DFT results

1. beta-Si3N4, substitutional Sb on the Si site (SbSi), charge 0, spin 1/2, about Cs symmetry, nucleus: Si with 4 N at 1.67 to 1.74 Å, 3.07 Å from the atom with the most spin, mean of 2 alike: r²SCAN on HSE06 geometries (remark: this charge is never the stable one; the isotropic part lacks core polarization) Si-29 contact hyperfine constant -6.67 MHz, ²⁹Si dipolar hyperfine coupling T (A∥ = a_iso + 2T) -2.55 MHz
2. Hf3Ir5B2 (#127), cell and coordinates from the r²SCAN meta-GGA: LAK ballistic conductance per unit area across the (001) plane 0.909 ×10¹⁵ S/m², ballistic conductance per unit area across the (100) plane 0.0648 ×10¹⁵ S/m², ballistic conductance per unit area across the (110) plane 0.0628 ×10¹⁵ S/m², ballistic conductance per unit area across the (101) plane 0.854 ×10¹⁵ S/m², ballistic conductance per unit area across the (111) plane 0.808 ×10¹⁵ S/m²
3. a stack of SiO2 on diamond(111), interface 2: hybrid DFT (HSE06) (remark: one small model of the interface; this method missed its lab check) valence band offset (VBM of diamond less that of amorphous SiO2) 3.44 eV, conduction band offset (CBM of amorphous SiO2 less that of diamond) -1.27 eV
4. cyclo[C(C(C)(CH))CCC(CH3)(O)CHCH]_ad → cyclo[C(C(C)2)CCC(CH3)(O)CHCH]_ad + H_ad on the (10-11) surface of Ru: rev-vdW-DF2 length of the breaking C-H bond in the transition state 1.53 Å, magnitude of the imaginary vibrational wavenumber at the saddle point, slab kept rigid 908 1/cm, net QTAIM charge on the adsorbate in the transition state -2.21 e, ZPE correction to the forward barrier -0.17 eV
5. H2PO4⁻-assisted hydrolysis of the Si–O bond in Si(OH)2F-OSiH3 (SiO2 cluster model) in aqueous solution, 3 additional explicit water molecules, 1 M etchant, associative mechanism: PBE0-D3(BJ)/SMD//B3LYP-D4 (remark: this method missed its lab check; the change with temperature is unreliable) log10 of the per-bond transition state theory rate in s⁻¹ at 80 °C in 1 M etchant 4.2, log10 of the per-bond transition state theory rate in s⁻¹ at 160 °C in 1 M etchant 3.9
6. third transition state in the aqueous cleavage of the Ge-O bond of GeF3-OGe(OH)3 (a cluster model of GeO2) by F⁻, 3 further explicit waters, etchant at 1 mol/L, associative path; at this point: 3 H transfers: B3LYP-D4/C-PCM Ge–O distance to the leaving group 1.899 Å, magnitude of the imaginary wavenumber 561 1/cm
7. interstitial N2 in a-InGaZnO with In:Ga:Zn = 3:1:1, cavity-adjacent position occupied in the 0 charge state by molecular N2, both N atoms uncoordinated by metal, εF at the CBM, chemical potential taken from N2 gas: HSE06 (relaxed in HSE06) (remark: a learned potential made the glass; not checked against measurements; without dispersion; one site in one model) E_f (q = 0) 0.89 eV
8. gaseous TiCl3(StBu), name: (tert-butanethiolato)trichlorotitanium: PBE0-D3(BJ)//ωB97X-D3(BJ) (remark: not checked against measurements) vertical ionization energy 9.25 eV, vertical electron affinity 2.19 eV, EA (adiabatic) 2.62 eV, vertical detachment energy (VDE) of the anion 2.94 eV
9. RhAl (#221), randomly located aluminum vacancy defects (V_Al), Al-site fraction 12%, overall site fraction 6.1/100: DFT-PBEsol atomic RMSD from ideal lattice sites 0.05 Å, largest principal strain against the perfect crystal at equal volume (in any cell, uncertain by up to 2 points) 0.2 %
10. the reaction CH2NH* → CH2N* + H* on Al/Ni-terminated NiAl(110): harmonic transition-state theory on r²SCAN+rVV10//rev-vdW-DF2 (remark: the same calculation in rev-vdW-DF2 missed its lab check on barriers) log10 of the forward rate constant in s⁻¹ at 200 °C 4.9, log10 of the forward rate constant in s⁻¹ at 300 °C 6.5, log10 of the forward rate constant in s⁻¹ at 400 °C 7.5, common logarithm of the rate constant of the back reaction in s⁻¹ per site, at 300 °C and unit coverages 1.2, base-10 logarithm of the reactive sticking coefficient at 300 °C -0.2
11. a-In-Ga-O (cation ratio In:Ga = 1:5), O atom (bonded to 1 In and 2 Ga; 3.98 Å from the defect) at an O vacancy (charge 0; the missing O was bonded to 1 In and 3 Ga; nearest metals Ga at 1.3 Å, In at 2.2 Å, Ga at 2.4 Å, Ga at 3.0 Å and In at 3.5 Å): HSE06 on r²SCAN geometries (remark: such values missed their lab check; a learned potential made the glass) ¹⁷O quadrupole coupling constant (C_Q) 5.63 MHz
12. the gas-phase dissociative ionization e⁻ + Mo(CO)3(PH3) → Mo(CO)3 + PH3⁺ + 2 e⁻: ωB97M-V//ωB97X-D3(BJ) (remark: not checked against measurements) reaction threshold energy from thermochemistry at 0 K 11.06 eV
13. the reaction AlH2(dmap)* → AlH(dmap)* + H* on Cu(111), dmap: 1-dimethylamino-2-propoxide: rev-vdW-DF2 (remark: this method missed its lab check) activation energy (Ea) relative to the adsorbed reactant state 0.02 eV, transition-state energy relative to the gas-phase reactant -1.62 eV
14. gaseous Hf(NH2)3⁺, singlet, cation of: triamidohafnium: ωB97X-D3(BJ) central atom–ligand distance d(Hf–N) 1.987 Å, angle subtended at Hf by two N atoms 116 degrees
15. the gas-phase dissociation SiCl3⁺ → SiCl2 + Cl⁺: ωB97M-V//ωB97X-D3(BJ) (remark: not checked against measurements) dissociation energy D_0 7.94 eV
16. gaseous NCl2⁺, singlet, cation of: nitrogen dichloride: B2GP-PLYP-D3(BJ)//ωB97X-D3(BJ) Eel(S = 1) − Eel(S = 0) 0.55 eV
17. gas-phase electron-impact dissociative ionization TiFCl3 + e⁻ → Cl⁺ + TiFCl2 + 2e⁻: r²SCAN-D4//ωB97X-D3(BJ) (remark: not checked against measurements) reaction threshold energy from thermochemistry at 0 K 17.24 eV
18. reaction OsOF2(g) + e⁻ → OsOF⁺(g) + F⁻(g) + e⁻: r²SCAN-D4//ωB97X-D3(BJ) (remark: not checked against measurements; a ground state's spin is unsure) reaction threshold energy from thermochemistry at 0 K 11.19 eV
19. Nb3B3C (#63), crystal structure from r2SCAN, cell edges c, a, b in order of increasing length: hybrid DFT (HSE06) ballistic conductance per unit area across the (001) plane 0.511 ×10¹⁵ S/m², ballistic conductance per unit area across the (100) plane 0.547 ×10¹⁵ S/m², ballistic conductance per unit area across the (010) plane 0.213 ×10¹⁵ S/m², ballistic conductance per unit area across the (110) plane 0.544 ×10¹⁵ S/m², ballistic conductance per unit area across the (101) plane 0.510 ×10¹⁵ S/m², ballistic conductance per unit area across the (011) plane 0.509 ×10¹⁵ S/m²
20. BN (#216), (110) cleavage, separated between two adjacent mixed B–N layers, originally 1.28 Å apart: DFT (r2SCAN) cleavage stress σ at an opening of 0.15 Å (unrelaxed) 57.6 GPa, cleavage stress σ at an opening of 0.3 Å (unrelaxed) 83.8 GPa, cleavage stress σ at an opening of 0.45 Å (unrelaxed) 90.8 GPa, cleavage stress σ at an opening of 0.6 Å (unrelaxed) 86.3 GPa, cleavage stress σ at an opening of 0.8 Å (unrelaxed) 71.2 GPa, cleavage stress σ at an opening of 1.05 Å (unrelaxed) 48.7 GPa
21. low-density SiO2 glass, one H2O molecule, in the ring of 7 Si and 7 O forming one cell's limiting constriction, whose centre lies 2.38 Å from the nearest atom of the undistorted network, shortest contact 1.89 Å for H···O: PBE0-D3(BJ) on r²SCAN+rVV10 geometries (remark: not checked against measurements; the glass is a bond-switching model; one of the path's saddles is unconfirmed, so the barrier may be too low; a lower path may be missing) ETS − E_gas for permeation (TS: highest point of the easiest path through the glass, gas: free-gas reference state) 0.00 eV, diffusion barrier (highest point on the lowest-barrier path through the glass, relative to the lowest-energy site) 0.46 eV
22. gas-phase reaction S(OiPr)2 → S(OH)(OiPr) + propene: CCSD(T)//PBE0-D3(BJ) (remark: not checked against measurements) molar enthalpy of reaction, Δ_rH_m, at 298 K 75.6 kJ/mol
23. cubic diamond (C), Ni in an interstitial position (Ni_i), neutral charge state: hybrid DFT (HSE06) (remark: from a small supercell, whose images affect the defect strongly; rough, as an atom is too loosely held to be harmonic) on-site force constant of Ni along the softest direction 5.6 eV/Å², Ni self-force constant in the principal direction of intermediate stiffness 56.5 eV/Å², maximum principal value of the onsite force-constant tensor Φii of the nickel atom 56.5 eV/Å²
24. Mo5As4 (#87), cell and coordinates from the r²SCAN meta-GGA: r²SCAN + Boltzmann transport with a constant mean free path (remark: not checked against measurements) transverse orbital magnetoresistance Δρ/ρ at Bλ = 100 T nm (averaged over three axes) 1.3 %, transverse orbital magnetoresistance Δρ/ρ at Bλ = 1000 T nm (averaged over three axes) 34 %, longitudinal orbital MR ratio [ρ(B) − ρ(0)]/ρ(0) at Bℓ = 100 T nm, three-axis mean 0.74 %, longitudinal orbital MR ratio [ρ(B) − ρ(0)]/ρ(0) at Bℓ = 1000 T nm, three-axis mean 23 %
25. a rearranged form of bare C54-TiSi2(001), after adsorbing 0.6 Cl per nm², 1.57 nm² cell: r²SCAN+rVV10 (remark: a rebuilt layer, which a real surface needn't reach) average Bader charge on added Cl atoms coordinated to 2 Ti -0.72 e, mean length of the Cl-Ti bonds formed by added Cl with Ti coordination number 2 2.447 Å
26. Ge (#227), (111)[11-2] shear at a constant hydrostatic pressure of 4 GPa, other stress components relaxed, stress and strain relative to the hydrostatic state: DFT (r2SCAN) strain along the plane normal under 1.4% shear 0.0 %, strain along the plane normal under 3.5% shear 0.0 %, strain along the plane normal under 7% shear 0.1 %, strain along the plane normal under 10.5% shear 0.2 %, strain along the plane normal under 14% shear 0.3 %, strain along the plane normal under 17.5% shear 0.3 %
27. a-In–Ga–Zn–O with cation ratio In:Ga:Zn = 2:1:2, O atom (bonded to 2 In and 1 Zn; 3.45 Å from the defect) at an O vacancy (charge 0; the missing O was bonded to 2 In and 2 Zn; nearest metals Zn at 1.8 Å, In at 1.9 Å, Zn at 2.2 Å, In at 2.5 Å and In at 2.9 Å): LAK on r²SCAN geometries (remark: such values missed their lab check; a learned potential made the glass; it may ionize in a larger cell) ¹⁷O quadrupole coupling constant (C_Q) 3.62 MHz
28. native cobalt oxide, modelled as wurtzite CoO(0001) with 5.7 bridging OH/nm², reaction Ru(tmm)(CO)3 → C7H5O3Ru* + H* (by C-H scission, and then H2O leaves to the gas; Ru(tmm)(CO)3 = tricarbonyl(trimethylenemethane)ruthenium) at a full inhibitor layer of acetylacetone (enol) (bound by Hacac + OH* → C5H7O2* + H2O; 2.8 per nm²), less one molecule per cell,, 1.40 nm² supercell: HSE06-D3(BJ)//r²SCAN+rVV10 (remark: not checked against measurements; an unconfirmed saddle; other bonds change too) transition-state energy relative to the separated reactants 0.19 eV, activation energy from the adsorbed state 0.84 eV, inhibitor-induced shift in transition-state energy (inhibited minus uninhibited surface, each at its best site) -0.08 eV
29. monoclinic ZrO2 (P21/c), Li on Zr's site, net spin 1 μB at charge 0 and 0 μB at charge -1: DFT (r2SCAN) (remark: such energies were too low in their lab check) vertical optical emission energy, conduction band to defect, charge 0 before capture 1.96 eV
30. amorphous In-Ga-Zn oxide (In:Ga:Zn = 3:1:2), O atom (bonded to 2 In and 1 Ga; 2.64 Å from the defect) at an O vacancy holding two H (charge +2; as one H on metal and a hydroxyl; the missing O was bonded to 2 In and 1 Ga; nearest metals Ga at 1.8 Å, In at 2.2 Å, In at 2.4 Å, Ga at 3.4 Å and Zn at 3.5 Å): LAK on r²SCAN geometries (remark: such values missed their lab check; a learned potential made the glass; the sign means little, as η is near 1) ¹⁷O quadrupole coupling constant (C_Q) -4.81 MHz
31. the gas-phase dissociative electron attachment e⁻ + AcOtBu → (CH3)3COCO + CH3⁻, parent molecule: tert-butyl acetate: PBE0-D3(BJ)//ωB97X-D3(BJ) (remark: not checked against measurements) reaction threshold energy from thermochemistry at 0 K 3.92 eV
32. NiSi2, close-packed A-step edge (square microfacet) on the (111) face, fluorite phase, stoichiometric step one trilayer high, modelled on the unreconstructed (113) vicinal surface with 5.5 Å wide terraces capped by a full Si–Ni–Si trilayer, edge termination favoured by PBEsol at midpoint chemical potentials, minimum coordination 5 at Si: r²SCAN+rVV10 on rescaled PBEsol geometries (remark: this method missed its lab check) ledge formation energy per edge repeat unit 644 meV, step formation energy β per unit length 169.3 meV/Å